First-principles data

InAl3N2As2 (P3m1) by PBEsol+D3(BJ) => density of states within about 0.2 eV of the Fermi energy 0.075 states/eV per atom
Si4GeC3 (P-43m) by r²SCAN => density of states within about 0.2 eV of the Fermi energy 0.112 states/eV per atom
Ir3Cu (P4/mmm) by vdW-DF-C09 => wavenumber of the lowest-lying optical phonon at the Brillouin zone centre (negative if imaginary) 110.2 cm-1
Li5H4F (C2/m) by r²SCAN => hole effective mass (harmonic mean over directions) 0.861 m0
Y3ScP4 (Pm-3m) by PET-OMAD-S (machine-learned potential) => polycrystalline shear modulus in the Voigt-Reuss-Hill approximation 51.77 GPa, Young's modulus (Voigt–Reuss–Hill average) 131.0 GPa, highest zone-center phonon frequency of the computed cell 296.6 cm-1, energy of mixing ΔE_mix (reference states: ScP and YP, both in space group Fm-3m) 34.82 meV atom⁻¹, Voigt-Reuss-Hill Poisson ratio ν_VRH 0.265, longitudinal sound velocity vl (polycrystalline) 6.165 km s⁻¹
LuGaO3 (R32) by r²SCAN => average electron effective mass 0.34 m0
KNbS3 (Amm2) by GGA-PBEsol => incompressibility 46 GPa
Ta2N (P-31m) by r²SCAN => density of states within about 0.2 eV of the Fermi energy 0.310 states/eV per atom
Sr2CdSn3 (Cm) by MACE-MPA-0 (machine-learned potential) => incompressibility 33 GPa
In5AlAs6 (P3m1), -1.5% axial strain in the [1-100] direction by GGA-PBEsol => wavenumber of the lowest-lying optical phonon at the Brillouin zone centre (negative if imaginary) 27.55 cm-1
Mg5S4Te (I-4m2) by SevenNet-0 (machine-learned potential) => polycrystalline shear modulus in the Voigt-Reuss-Hill approximation 16.38 GPa, Young's modulus (Voigt–Reuss–Hill average) 43.86 GPa, C11 73.81 GPa, C12 24.60 GPa, C13 37.67 GPa, C33 61.07 GPa
Hg2SnGeP4 (I-4) by r²SCAN (remark: without LO-TO splitting) => highest phonon wavenumber at q = 0 (without LO–TO splitting) 363 cm-1
InAl3AsPSb2 (Cm) by r²SCAN => average electron effective mass 0.25 m0
ScGaAlN3 (I4mm) by PET-OMAD-S (machine-learned potential) => mean atomic volume 9.7 Å3/atom
La3CoSn (Pm-3m), +1.6% biaxial strain parallel to (111) by HSE => calculated Eg 0.00 eV
HfGaAl2 (Fmmm) by HSE => mean atomic volume 17.2 Å3/atom
MgNbCuNi (F-43m) by HSEsol => density of states within about 0.2 eV of the Fermi energy 0.288 states/eV per atom, average Fermi velocity 3.768 10⁵ m/s
Zn4HgTe5 (R3m) by HSE => average electron effective mass 0.09 m0
Pd2FeAu (P4/mmm) by HSE (remark: doubtful: it relaxed to a cell whose proportions differ from the given one's by over 8%; without LO-TO splitting) => highest phonon wavenumber at q = 0 (without LO–TO splitting) 241 cm-1
4H-SnS2, [1-100], [11-20] shear strain component = +1.5% by HSE06+D3 => calculated lowest direct bandgap 2.522 eV, strain energy 0.816 meV atom⁻¹, shear component of the stress tensor 0.729 GPa; vs experimental value: unstrained SnS2 (CdI2 type (C6), P-3m1): smallest direct gap = 2.88 eV (direct transition, optical absorption)
CsCaP (P4/nmm), +0.5% biaxial strain parallel to (001) by r²SCAN+D4 => calculated Eg 1.87 eV
ZnInAsSe (R3m) by GGA-PBEsol => incompressibility 58 GPa
ZrGaAl2 (Fmmm) by MS2 => density of states within about 0.4 eV of the Fermi energy 0.331 states/eV per atom
wurtzite BAs, -3% axial strain in the [0001] direction by GFN1-xTB (tight binding) => strain energy 15.64 meV atom⁻¹, stress along the uniaxial loading direction (positive for tension) -13.12 GPa